rhombohedral NaSn2As2 (space group R-3m) by r2SCAN+rVV10, from the optical spectrum => ħω_p (Drude) 2.74 eV
Ac2MgGeO6 (space group Fm-3m) by hybrid DFT (HSE06) => theoretical energy gap 5.50 eV
tetragonal MgAuGa4 (space group I4/mcm) by DFT-PBEsol => magnetic moment 0.00 μ_B/atom
rhombohedral LuInS2 (space group R-3m) by r2SCAN+rVV10 => frequency of the lowest Γ-point optical mode 39 cm^-1, highest optical phonon frequency for q → 0 including the nonanalytic term 291 cm^-1, mean infrared-active phonon frequency 58 cm^-1
tetragonal SrSnO3 (space group I4/mcm) by DFT (r2SCAN) => DOS effective mass of electrons mde 0.30 m0, smallest principal value of the conduction-band effective mass tensor 0.28 m0, electron effective mass in the heaviest direction 0.32 m0, energy separation to the next conduction band at the CBM 3.56 eV, hole density-of-states effective mass 8.76 m0, effective hole mass mh* along the direction of smallest mass 1.26 m0
hexagonal HfIrSi (space group P-62m) by DFT-PBEsol => E_f -1.10 eV per atom
Na3NbSbO2(PO4)3 (space group Cc) by at 0 K, r2SCAN => maximum clamped Pockels coefficient r^S 17.82 pm/V, maximum clamped electro-optic figure of merit n³r 103.0 pm/V, highest ratio of constant-strain n³r to relative permittivity along the field 6.26 pm/V
triclinic Ni2P3S (space group P-1) by DD-r2SCANH => DD-r²SCANH Eg(min. direct) − Eg(fundamental) 0.15 eV
trigonal BaHfWO6 (space group P312) by DFT (r2SCAN) => ρ_calc 6.96 g cm⁻³, cohesive energy (E_coh) 6.81 eV per atom
cubic RaZrO3 (space group Pm-3m) by PBEsol, quasi-harmonic to first order => PBEsol coefficient of linear thermal expansion (CLTE) at 300 K, averaged over the three axes 7.1 ppm/°C, PBEsol mean coefficient of linear thermal expansion (CLTE) between 300 and 1000 K 8.0 ppm/°C, mode-averaged Grüneisen parameter at 300 K calculated with the PBEsol functional 1.44
GaP (gallium(III) phosphide), (331) surface by DFT (r2SCAN) (remark: may be polar) => surface energy γ 1.23 J/m²; vs experiment: GaP (F-43m): surface energy 1.5 J/m² (single crystal, (110) face, indentation bend fracture)
Th2SiP (space group R-3m) by DFT-PBEsol => atomic volume 25.6 Å3/atom
tetragonal ScTi2AlC (space group P4/mmm) by r2SCAN+rVV10 => E_f -0.64 eV per atom
orthorhombic Y2WO6 (yttrium oxytungstate) (space group P212121) by r2SCAN+rVV10 => theoretical energy gap 3.90 eV
CuAu-ordered Ga2SbAs (space group P-4m2) by hybrid DFT (HSE06) => magnetic moment 0.00 μ_B/atom
orthorhombic K4H3(OH) (space group Amm2) by rev-vdW-DF2 => E_f -0.65 eV per atom
Tm4IrHg3 (space group Cmmm) by DFT (r2SCAN) (remark: 4f moments left out) => magnetic moment 0.00 μ_B/atom
rhombohedral LiN3 (lithium azide) (space group R-3m) by DFT (r2SCAN) => magnetic moment 0.15 μ_B/atom
monoclinic PbC4O4 (lead squarate) (space group C2/m) by hybrid DFT (HSE06) => theoretical Eg (direct) 3.00 eV
CsBi2ClF6 (space group C2/m) by r2SCAN+rVV10 (remark: without LO-TO splitting) => highest phonon wavenumber at q = 0 (without LO–TO splitting) 491 cm^-1
rhombohedral Tl2MnVI6 (space group R-3) by r2SCAN+U => E_f -0.72 eV per atom
hexagonal CaAlGe (space group P-6m2) by DFT-PBEsol => ρ_calc 3.48 g cm⁻³, density of states at the Fermi level 0.35 per eV per atom
B19 WIr by DFT (r2SCAN) => r2SCAN plasma frequency 6.69 eV, electrical resistivity of a square nanowire 8 nm wide at 300 K (r2SCAN) 18.3 μΩ·cm, phonon-limited resistivity at 77 K from the Ziman formula (r2SCAN) 1.81 μΩ·cm, r2SCAN phonon-limited TCR at 300 K 0.36 % per K, τ_Drude (300 K, r2SCAN) 9.3 fs, electrical resistivity anisotropy ratio (max/min) 1.01
orthorhombic K2SnSe3 (space group Cmce) by r2SCAN+rVV10 => magnetic moment 0.00 μ_B/atom